Computed values

Crystal & Space group & Functional & Result \\
\hline
AgSnO(AsO4) & C2/c & DFT (r2SCAN) & bulk over shear modulus 2.71; longitudinal sound speed 5.00 km/s; transverse sound speed 2.49 km/s; mean sound speed 2.79 km/s; Debye temperature 352 K; minimum lattice thermal conductivity 1.0 W/(m K) \\
Mg5AlSn4 & P4/mmm & DFT (r2SCAN) & states at Fermi level with spin-orbit coupling 0.37 per eV per atom \\